Computed values

ωB97X-D3(BJ) run on reactant complex of the gas-phase abstraction Rh(EtCp)(chd) + Br → Rh(cyclo[C(CHCH3)CHCHCHCH])(chd) + HBr, doublet; chd: 1,3-cyclohexadiene finished: C-H distance (bond that the reaction breaks) = 1.10 Å, C-H Mayer bond order (bond that the reaction breaks) = 0.93, Br-H distance (bond that the reaction forms) = 3.12 Å, Br-H Mayer bond order (bond that the reaction forms) = 0.00
ωB97X-D3(BJ) run on gas-phase abstraction Co(Me-amd)2 + CH3 → Co(CH3NC(CH2)NCH3)(Me-amd) + CH4, Me-amd: N,N'-dimethylacetamidinate finished: C-H distance (new bond in the second product) = 1.10 Å, C-H Mayer bond order (new bond in the second product) = 1.00, Hirshfeld charge on the C in the second product = -0.17 e
ωB97X-D3(BJ) run on gas-phase reaction of Sb(N(CH3)2)3 with NH2 to form Sb(CH3NCH2)(N(CH3)2)2 and NH3 finished: C-H distance (reacting bond in the first reactant) = 1.11 Å, C-H Mayer bond order (reacting bond in the first reactant) = 0.95, Hirshfeld charge on the Sb in the first reactant = 0.45 e, Hirshfeld charge on the C at the reaction site in the first reactant = -0.08 e
ωB97X-D3(BJ) run on gas-phase abstraction Ti(CH3CH(CH3)O)4 + CH3 → Ti(CH3CH(CH2)O)(CH3CH(CH3)O)3 + CH4 finished: C-H distance (reacting bond in the first reactant) = 1.10 Å, C-H Mayer bond order (reacting bond in the first reactant) = 0.96, Hirshfeld charge on the Ti in the first reactant = 0.60 e, Hirshfeld charge on the C at the reaction site in the first reactant = -0.12 e
ωB97X-D3(BJ) run on the transition state of the gas-phase abstraction Cu(P(CH3)3)(acac) + NH2 → Cu(CH3C(O)CHC(CH2)O)(P(CH3)3) + NH3, doublet path; acac: acetylacetonate finished: C-H distance (breaking bond) = 1.28 Å, C-H Mayer bond order (breaking bond) = 0.59, N-H distance (forming bond) = 1.31 Å, N-H Mayer bond order (forming bond) = 0.48
ωB97X-D3(BJ) run on gas-phase abstraction Ir(cod)Cp + H → Ir(cyclo[CH2CH2CHCHCH2CHCHCH])Cp + H2, cod: 1,5-cyclooctadiene finished: C-H distance (reacting bond in the first reactant) = 1.10 Å, C-H Mayer bond order (reacting bond in the first reactant) = 0.93, Hirshfeld charge on the Ir in the first reactant = 0.19 e, Hirshfeld charge on the C at the reaction site in the first reactant = -0.08 e
ωB97X-D3(BJ) run on gas-phase abstraction Mo(PhMe)2 + OH → Mo(cyclo[C(CH2)CHCHCHCHCH])(PhMe) + H2O finished: C-H distance (reacting bond in the first reactant) = 1.10 Å, C-H Mayer bond order (reacting bond in the first reactant) = 0.96, Hirshfeld charge on the Mo in the first reactant = 0.24 e, Hirshfeld charge on the C at the reaction site in the first reactant = -0.11 e
ωB97X-D3(BJ) run on the product complex of the gas-phase abstraction Rh(EtCp)(CO)2 + O → Rh(cyclo[C(CHCH3)CHCHCHCH])(CO)2 + OH, triplet finished: C-H distance (bond that the reaction breaks) = 4.46 Å, C-H Mayer bond order (bond that the reaction breaks) = 0.00, O-H distance (bond that the reaction forms) = 0.97 Å, O-H Mayer bond order (bond that the reaction forms) = 0.97
ωB97X-D3(BJ) run on oxidative addition reaction Rh(CH2CHCH2)(CO)2 + CH4 → RhH(CH2CHCH2)(CH3)(CO)2 in the gas phase (remark: a species has a lower, rearranged form) finished: C-H distance (broken bond, in the product) = 2.39 Å, C-H Mayer bond order (broken bond, in the product) = 0.07, Rh-C distance (new bond in the product) = 2.11 Å, Rh-C Mayer bond order (new bond in the product) = 0.88, Rh-H distance (new bond in the product) = 1.57 Å, Rh-H Mayer bond order (new bond in the product) = 0.83
ωB97X-D3(BJ) run on the reactant complex of the gas-phase abstraction In(CH3)3 + O → In(CH2)(CH3)2 + OH, triplet finished: C-H distance (bond that the reaction breaks) = 1.09 Å, C-H Mayer bond order (bond that the reaction breaks) = 0.96, O-H distance (bond that the reaction forms) = 2.85 Å, O-H Mayer bond order (bond that the reaction forms) = 0.00
ωB97X-D3(BJ) run on activated complex of the bimolecular gas-phase abstraction in which Ga(C2H5)3 and NH2 react to form Ga(C2H4)(C2H5)2 and NH3, doublet path finished: C-H distance (breaking bond) = 1.31 Å, C-H Mayer bond order (breaking bond) = 0.62, N-H distance (forming bond) = 1.44 Å, N-H Mayer bond order (forming bond) = 0.31
ωB97X-D3(BJ) run on gas-phase IrH(CO)3 + CH4 → IrH2(CH3)(CO)3 oxidative addition transition state, singlet path finished: C-H distance (breaking bond) = 1.49 Å, C-H Mayer bond order (breaking bond) = 0.44, Ir-C distance (forming bond) = 2.29 Å, Ir-C Mayer bond order (forming bond) = 0.50, Ir-H distance (forming bond) = 1.65 Å, Ir-H Mayer bond order (forming bond) = 0.52
ωB97X-D3(BJ) run on oxidative addition reaction Ni(PF3)3 + CH4 → NiH(CH3)(PF3)3 in the gas phase (remark: a species has a lower, rearranged form) finished: C-H distance (broken bond, in the product) = 3.48 Å, C-H Mayer bond order (broken bond, in the product) = 0.08, Ni-C distance (new bond in the product) = 1.99 Å, Ni-C Mayer bond order (new bond in the product) = 0.80, Ni-H distance (new bond in the product) = 1.48 Å, Ni-H Mayer bond order (new bond in the product) = 0.67
ωB97X-D3(BJ) run on the gas-phase abstraction Sc(Me-amd)Cp2 + CH3 → Sc(CH3NC(CH3)NCH2)Cp2 + CH4, Me-amd: N,N'-dimethylacetamidinate finished: C-H distance (reacting bond in the first reactant) = 1.11 Å, C-H Mayer bond order (reacting bond in the first reactant) = 0.94, Hirshfeld charge on the Sc in the first reactant = 0.42 e, Hirshfeld charge on the C at the reaction site in the first reactant = -0.06 e
ωB97X-D3(BJ) run on the gas-phase abstraction Ni(Me-amd)2 + OH → Ni(CH3NC(CH3)NCH2)(Me-amd) + H2O, Me-amd: N,N'-dimethylacetamidinate finished: C-H distance (reacting bond in the first reactant) = 1.11 Å, C-H Mayer bond order (reacting bond in the first reactant) = 0.95, Hirshfeld charge on the Ni in the first reactant = 0.18 e, Hirshfeld charge on the C at the reaction site in the first reactant = -0.07 e
ωB97X-D3(BJ) run on reactant complex of the gas-phase abstraction Rh(Me-amd)(CO)2 + F → Rh(CH3NC(CH3)NCH2)(CO)2 + HF, doublet; Me-amd: N,N'-dimethylacetamidinate finished: C-H distance (bond that the reaction breaks) = 1.10 Å, C-H Mayer bond order (bond that the reaction breaks) = 0.95, F-H distance (bond that the reaction forms) = 2.70 Å, F-H Mayer bond order (bond that the reaction forms) = 0.00